Calculations on GaAu2Sb [R-3m] with PET-OMAD-S (machine-learned potential) (remark: doubtful: it relaxed to a cell whose proportions differ from the given one's by over 8%; without LO-TO splitting) yield a top optical phonon of 180 cm-1.
Calculations on BaCu<sub>2</sub>GeSe<sub>4</sub> [No. 23] (+1.5% biaxial strain in the (001) plane) with PBEsol (remark: without LO-TO splitting) yield a top optical phonon of 274 cm-1.
With PBEsol, we obtain for ZnCd<sub>5</sub>S<sub>2</sub>Te<sub>4</sub> [No. 156] (remark: without LO-TO splitting) a top optical phonon of 302 cm-1.
Calculations on TaW2Mo5 [I4/mmm] with HSE06 (remark: without LO-TO splitting) yield a top optical phonon of 272 cm-1.
With HSE06, we obtain for InGa<sub>3</sub>N<sub>2</sub>As<sub>2</sub> [No. 156] (remark: without LO-TO splitting) a top optical phonon of 630 cm-1.
With CHGNet 0.3.0 (machine-learned potential), we obtain for VGa [Cmcm] (-0.75% biaxial strain in the (001) plane) (remark: without LO-TO splitting) a top optical phonon of 254 cm-1.
Calculations on Mg2YAu2 [I4/mmm] with HSE06 (remark: without LO-TO splitting) yield a top optical phonon of 330 cm-1.
With r2SCAN, we obtain for cubic Sr3AsBr3 [Pm-3m] (at the lattice parameters of Sr3SbBr3) (remark: without LO-TO splitting) a top optical phonon of 125 cm-1.
With r2SCAN, we obtain for CaAuAg<sub>3</sub> [No. 107] (remark: without LO-TO splitting) a top optical phonon of 170 cm-1.
Calculations on ZrAl<sub>2</sub> [No. 191] with LDA (remark: without LO-TO splitting) yield a top optical phonon of 415 cm-1.
With MACE-MPA-0 (machine-learned potential), we obtain for WGaAl<sub>2</sub> [No. 139] (remark: without LO-TO splitting) a top optical phonon of 299 cm-1.
Calculations on LaZn [No. 221] (on the lattice of LuZn) with PBEsol+SOC (remark: without LO-TO splitting) yield a top optical phonon of 178 cm-1.
With PET-OMAD-S (machine-learned potential), we obtain for HgPbS<sub>2</sub> [No. 115] (at 1.5 GPa) (remark: without LO-TO splitting) a top optical phonon of 257 cm-1.
Calculations on Nb<sub>2</sub>Pd [No. 140] with HSE12 (remark: without LO-TO splitting) yield a top optical phonon of 321 cm-1.
With PBEsol, we obtain for Y<sub>4</sub>Te<sub>3</sub>S<sub>4</sub> [No. 12] (+1.2% shear strain between [100] and [010]) (remark: without LO-TO splitting) a top optical phonon of 322 cm-1.
With LDA, we obtain for ZrPb [No. 63] (remark: without LO-TO splitting) a top optical phonon of 191 cm-1.